[HSE06+D3(BJ)] IAtCl₂ (space group P1̄) (remark: without LO-TO splitting): highest Γ-point phonon frequency = 291 cm^-1
[DFT (PBEsol)] Ni3FePt4 (space group P4/mmm) (remark: without LO-TO splitting): highest Γ-point phonon frequency = 262 cm^-1
[DFT (PBEsol)] Ta5Mn2 (space group C2/m) (remark: without LO-TO splitting): highest Γ-point phonon frequency = 251 cm^-1
[DFT (PBEsol)] VMnIrNi (space group Pmmm) (remark: doubtful; without LO-TO splitting): highest Γ-point phonon frequency = 267 cm^-1
[PET-OMat-S (machine-learned potential)] FePtCo₁₄ (space group Amm2) (remark: without LO-TO splitting): highest Γ-point phonon frequency = 296 cm^-1
[MACE-MPA-0 (machine-learned potential)] LiZr₃O₆ (space group Cm) (remark: without LO-TO splitting): highest Γ-point phonon frequency = 483 cm^-1
[MACE-MPA-0 (machine-learned potential)] MgSc₃C (space group Cmmm) (remark: without LO-TO splitting): highest Γ-point phonon frequency = 411 cm^-1
[PET-OMAD-S+D3(BJ) (machine-learned potential)] In2Al4As3P3 (space group P3m1) (remark: without LO-TO splitting): highest Γ-point phonon frequency = 452 cm^-1
[DFT (PBEsol)] silicon diphosphate (space group P6₃/m) (remark: without LO-TO splitting): highest Γ-point phonon frequency = 1260 cm^-1 [observed: SiP2O7 (cubic, Pa-3): highest zone-centre phonon 1234 cm⁻¹ (polycrystal, Ag mode, Raman spectroscopy)]
[PET-OMat-S (machine-learned potential)] copper(II) cyanamide (space group P6₃/mmc) (remark: without LO-TO splitting): highest Γ-point phonon frequency = 1935 cm^-1
[MACE-MPA-0 (machine-learned potential)] V₄Mn (space group I4/m) (remark: without LO-TO splitting): highest Γ-point phonon frequency = 307 cm^-1
[hybrid DFT (HSE06)] TaCoNi₂ (space group P4/mmm) (remark: without LO-TO splitting): highest Γ-point phonon frequency = 267 cm^-1
[rVV10] C5H5NO3S (space group P21/c) (remark: without LO-TO splitting): highest Γ-point phonon frequency = 3166 cm^-1
[SevenNet-0 (machine-learned potential)] Ca2RuZnO6 (space group I4/m) (remark: without LO-TO splitting): highest Γ-point phonon frequency = 703 cm^-1
[PET-OMat-S (machine-learned potential)] SrP₆ (space group Fddd) (remark: doubtful: it relaxed to a cell whose proportions differ from the given one's by over 8%; without LO-TO splitting): highest Γ-point phonon frequency = 403 cm^-1
[DFT (PBEsol)] RhCuZn₄ (space group C2/m) (remark: without LO-TO splitting): highest Γ-point phonon frequency = 224 cm^-1
[hybrid DFT (HSE06)] MnCuCoAl (space group F4̄3m) (remark: without LO-TO splitting): highest Γ-point phonon frequency = 287 cm^-1
[hybrid DFT (HSE06)] Cr₄AuGeC₂ (space group P6̄m2) (remark: without LO-TO splitting): highest Γ-point phonon frequency = 685 cm^-1
[MACE-MPA-0+D3(BJ) (machine-learned potential)] calcium orthosilicate (space group P2₁/m) (remark: without LO-TO splitting): highest Γ-point phonon frequency = 913 cm^-1
[PET-OMat-S (machine-learned potential)] Ta₄Cr₃ (space group I4/mmm) (remark: without LO-TO splitting): highest Γ-point phonon frequency = 274 cm^-1
[DFT (r2SCAN)] hafnium oxysulfide (space group P2₁3), uniaxial [001] strain of +3%, laterally clamped (remark: without LO-TO splitting): highest Γ-point phonon frequency = 581 cm^-1
[SevenNet-l3i5 (machine-learned potential)] Cd₂In₃MnS₈ (space group R3̄m) (remark: without LO-TO splitting): highest Γ-point phonon frequency = 331 cm^-1
[DFT (r2SCAN)] ludlamite H₈Fe₃P₂O₁₂ (remark: without LO-TO splitting): highest Γ-point phonon frequency = 3407 cm^-1
[MACE-MPA-0 (machine-learned potential)] SrCaO₂ (space group P3̄m1) (remark: without LO-TO splitting): highest Γ-point phonon frequency = 492 cm^-1